First-principles data

When a dilute Cu solute in Ti3Ta3C5 (Cm) is calculated with r2SCAN meta-GGA, the solution energy of Cu is 3.41 eV, the ΔH_sol(Cu) at saturation is 3.41 eV, the relaxation volume of the Cu solute is -1.1 Å³ and the ΔH_sol(saturation) − ΔH_sol(elemental reference) is 0.00 eV.

When a dilute Cu solute in TiMoC2 (P63/mmc) is calculated with r2SCAN meta-GGA, the solution energy of Cu is 3.59 eV, the ΔH_sol(Cu) at saturation is 3.59 eV, the relaxation volume of the Cu solute is -0.4 Å³ and the ΔH_sol(saturation) − ΔH_sol(elemental reference) is 0.00 eV.

When a dilute Cu solute in Ta2BC (Cmcm) is calculated with r2SCAN meta-GGA, the solution energy of Cu is 1.59 eV, the ΔH_sol(Cu) at saturation is 1.59 eV, the relaxation volume of the Cu solute is 6.7 Å³ and the ΔH_sol(saturation) − ΔH_sol(elemental reference) is 0.00 eV.

We ran r2SCAN meta-GGA on a dilute Cu solute in Ti3P-type Nb3Si and found that its solution energy of Cu is 0.45 eV, its ΔH_sol(Cu) at saturation is 0.48 eV, its relaxation volume of the Cu solute is -0.8 Å³ and its ΔH_sol(saturation) − ΔH_sol(elemental reference) is 0.03 eV.

We ran r2SCAN meta-GGA on a dilute Cu solute in WRu3 (P63/mmc) and found that its solution energy of Cu is 0.33 eV, its ΔH_sol(Cu) at saturation is 0.33 eV, its relaxation volume of the Cu solute is -1.6 Å³ and its ΔH_sol(saturation) − ΔH_sol(elemental reference) is 0.00 eV.

We ran r2SCAN meta-GGA on a dilute Cu solute in Zr5Ge4 (P21/c) and found that its solution energy of Cu is 0.64 eV, its ΔH_sol(Cu) at saturation is 0.71 eV, its relaxation volume of the Cu solute is -1.4 Å³ and its ΔH_sol(saturation) − ΔH_sol(elemental reference) is 0.07 eV.

When a dilute Cu solute in ScTi5N4 (P-1) is calculated with GGA-PBEsol, the solution energy of Cu is 3.13 eV, the ΔH_sol(Cu) at saturation is 3.27 eV, the relaxation volume of the Cu solute is -0.3 Å³ and the ΔH_sol(saturation) − ΔH_sol(elemental reference) is 0.14 eV.

We ran r2SCAN meta-GGA on a dilute Cu solute in HfTa2C3 (C2/m) and found that its solution energy of Cu is 2.94 eV, its ΔH_sol(Cu) at saturation is 2.94 eV, its relaxation volume of the Cu solute is 8.7 Å³ and its ΔH_sol(saturation) − ΔH_sol(elemental reference) is 0.00 eV.

When a dilute Cu solute in HfZr4N4 (I4/m) is calculated with r2SCAN meta-GGA, the solution energy of Cu is 2.26 eV, the ΔH_sol(Cu) at saturation is 2.67 eV, the relaxation volume of the Cu solute is 12.2 Å³ and the ΔH_sol(saturation) − ΔH_sol(elemental reference) is 0.41 eV.

When a dilute Cu solute in TaW2Mo (Fm-3m) is calculated with r2SCAN meta-GGA, the solution energy of Cu is 1.53 eV, the ΔH_sol(Cu) at saturation is 1.53 eV, the relaxation volume of the Cu solute is -2.4 Å³ and the ΔH_sol(saturation) − ΔH_sol(elemental reference) is 0.00 eV.

When a dilute Cu solute in FeCoSi (Pnma) is calculated with r2SCAN meta-GGA, the solution energy of Cu is 0.28 eV, the ΔH_sol(Cu) at saturation is 0.28 eV, the relaxation volume of the Cu solute is 1.7 Å³ and the ΔH_sol(saturation) − ΔH_sol(elemental reference) is 0.00 eV.

When a dilute Cu solute in TiFeB6 (Pmn21) is calculated with r2SCAN meta-GGA, the solution energy of Cu is 1.30 eV, the ΔH_sol(Cu) at saturation is 1.30 eV, the relaxation volume of the Cu solute is 0.1 Å³ and the ΔH_sol(saturation) − ΔH_sol(elemental reference) is 0.00 eV.

We ran r2SCAN meta-GGA on a dilute Cu solute in Ta3V2Si3B (P63/mcm) and found that its solution energy of Cu is 0.58 eV, its ΔH_sol(Cu) at saturation is 0.60 eV, its relaxation volume of the Cu solute is 0.2 Å³ and its ΔH_sol(saturation) − ΔH_sol(elemental reference) is 0.02 eV.

We ran GGA-PBEsol on a dilute Cu solute in TaNbC2 (P63/mmc) and found that its solution energy of Cu is 3.09 eV, its ΔH_sol(Cu) at saturation is 3.09 eV, its relaxation volume of the Cu solute is 8.6 Å³ and its ΔH_sol(saturation) − ΔH_sol(elemental reference) is 0.00 eV.

We ran r2SCAN meta-GGA on a dilute Cu solute in MgTi4C3N2 (P3m1) and found that its solution energy of Cu is 0.79 eV, its ΔH_sol(Cu) at saturation is 0.91 eV, its relaxation volume of the Cu solute is 7.1 Å³ and its ΔH_sol(saturation) − ΔH_sol(elemental reference) is 0.12 eV.

When a dilute Cu solute in L21 Co2VSi is calculated with r2SCAN meta-GGA, the solution energy of Cu is -0.26 eV, the ΔH_sol(Cu) at saturation is -0.26 eV, the relaxation volume of the Cu solute is -0.4 Å³ and the ΔH_sol(saturation) − ΔH_sol(elemental reference) is 0.00 eV.

When a dilute Cu solute in W5Si3 (P4/nmm) is calculated with r2SCAN meta-GGA, the solution energy of Cu is 0.64 eV, the ΔH_sol(Cu) at saturation is 0.64 eV, the relaxation volume of the Cu solute is 0.1 Å³ and the ΔH_sol(saturation) − ΔH_sol(elemental reference) is 0.00 eV.

When a dilute Cu solute in ScZrW2MoC5 (P63mc) is calculated with r2SCAN meta-GGA, the solution energy of Cu is 1.94 eV, the ΔH_sol(Cu) at saturation is 1.94 eV, the relaxation volume of the Cu solute is 9.3 Å³ and the ΔH_sol(saturation) − ΔH_sol(elemental reference) is 0.00 eV.

We ran r2SCAN meta-GGA on a dilute Cu solute in NbO-type WN and found that its solution energy of Cu is 2.54 eV, its ΔH_sol(Cu) at saturation is 2.54 eV, its relaxation volume of the Cu solute is 6.3 Å³ and its ΔH_sol(saturation) − ΔH_sol(elemental reference) is 0.00 eV.

When a dilute Cu solute in Ti3WC3N (Pm-3m) is calculated with r2SCAN meta-GGA, the solution energy of Cu is 2.86 eV, the ΔH_sol(Cu) at saturation is 2.86 eV, the relaxation volume of the Cu solute is 9.0 Å³ and the ΔH_sol(saturation) − ΔH_sol(elemental reference) is 0.00 eV.

We ran r2SCAN meta-GGA on a dilute Cu solute in Hf2ZrNbWC5 (P63mc) and found that its solution energy of Cu is 2.87 eV and its ΔH_sol(Cu) at saturation is 2.87 eV.

When a dilute Cu solute in ScHf3C4 (Pm-3m) is calculated with r2SCAN meta-GGA, the solution energy of Cu is 1.73 eV, the ΔH_sol(Cu) at saturation is 1.75 eV, the relaxation volume of the Cu solute is 10.4 Å³ and the ΔH_sol(saturation) − ΔH_sol(elemental reference) is 0.02 eV.

When a dilute Cu solute in Ti8N7 (Fm-3m) is calculated with r2SCAN meta-GGA, the solution energy of Cu is 2.56 eV, the ΔH_sol(Cu) at saturation is 2.56 eV, the relaxation volume of the Cu solute is 0.3 Å³ and the ΔH_sol(saturation) − ΔH_sol(elemental reference) is 0.00 eV.

When a dilute Cu solute in Re25Co3B12 (Pm) is calculated with r2SCAN meta-GGA, the solution energy of Cu is 0.28 eV, the ΔH_sol(Cu) at saturation is 0.28 eV, the relaxation volume of the Cu solute is -3.1 Å³ and the ΔH_sol(saturation) − ΔH_sol(elemental reference) is 0.00 eV.

When a dilute Cu solute in Ta2NbN3 (P-62m) is calculated with r2SCAN meta-GGA, the solution energy of Cu is 2.54 eV, the ΔH_sol(Cu) at saturation is 2.54 eV, the relaxation volume of the Cu solute is -1.8 Å³ and the ΔH_sol(saturation) − ΔH_sol(elemental reference) is 0.00 eV.

We ran r2SCAN meta-GGA on a dilute Cu solute in Ti6V2C3N4 (I4/mmm) and found that its solution energy of Cu is 2.64 eV, its ΔH_sol(Cu) at saturation is 2.64 eV, its relaxation volume of the Cu solute is -0.1 Å³ and its ΔH_sol(saturation) − ΔH_sol(elemental reference) is 0.00 eV.

When a dilute Cu solute in Hf2Zr2TiC4N (C2/m) is calculated with r2SCAN meta-GGA, the solution energy of Cu is 2.30 eV, the ΔH_sol(Cu) at saturation is 2.30 eV, the relaxation volume of the Cu solute is 10.8 Å³ and the ΔH_sol(saturation) − ΔH_sol(elemental reference) is 0.00 eV.

We ran DFT-LDA on a dilute Cu solute in ZrMo2C3 (P63/mmc) and found that its solution energy of Cu is 3.04 eV, its ΔH_sol(Cu) at saturation is 3.04 eV, its relaxation volume of the Cu solute is 8.4 Å³ and its ΔH_sol(saturation) − ΔH_sol(elemental reference) is 0.00 eV.

When a dilute Cu solute in Hf2N (I41/amd) is calculated with r2SCAN meta-GGA, the solution energy of Cu is 2.53 eV, the ΔH_sol(Cu) at saturation is 3.07 eV, the relaxation volume of the Cu solute is -2.9 Å³ and the ΔH_sol(saturation) − ΔH_sol(elemental reference) is 0.54 eV.

We ran r2SCAN meta-GGA on a dilute Cu solute in HfN (P63/mmc) and found that its solution energy of Cu is 1.79 eV, its ΔH_sol(Cu) at saturation is 1.79 eV, its relaxation volume of the Cu solute is -0.7 Å³ and its ΔH_sol(saturation) − ΔH_sol(elemental reference) is 0.00 eV.

When a dilute Cu solute in RbNa2 (Fd-3m) is calculated with r2SCAN meta-GGA, the solution energy of Cu is 1.52 eV, the ΔH_sol(Cu) at saturation is 1.52 eV, the relaxation volume of the Cu solute is -73.6 Å³ and the ΔH_sol(saturation) − ΔH_sol(elemental reference) is 0.00 eV.

We ran r2SCAN meta-GGA on a dilute Cu solute in VFeB6 (Pmn21) and found that its solution energy of Cu is 1.26 eV, its ΔH_sol(Cu) at saturation is 1.26 eV, its relaxation volume of the Cu solute is 1.5 Å³ and its ΔH_sol(saturation) − ΔH_sol(elemental reference) is 0.00 eV.